First-principles data

The sulfur–zirconium complex (S_N–Zr_Al) in wurtzite aluminum nitride (charge +1, spin 1/2, about Cs symmetry, nucleus: Al with 4 N at 1.86 to 1.90 Å, 3.23 Å from the atom with the most spin, mean of 2 alike) was studied in HSE (remark: the sign means little, as η is near 1), where its quadrupole coupling eQVzz/h of ²⁷Al equals -2.93 MHz and its field-gradient asymmetry η equals 0.95. Within DD-PBE0 on HSE06 geometries, the germanium–magnesium complex (Ge_Al–Mg_Al) in sapphire (alumina) (charge -1, spin 1/2, about C3 symmetry, nucleus: Al with 6 O at 1.83 to 1.99 Å, 2.83 Å from the atom with the most spin, mean of 3 alike) (remark: this charge is never the stable one) is found to have a quadrupole coupling eQVzz/h of ²⁷Al of 3.07 MHz and a net spin on the atom (in its Voronoi cell) of -0.001 electrons.